TiCoNiCu (110) in P4mm, 8.4 Å thick
functional: DFT (r2SCAN)
calculated bandgap energy: 0.00 eV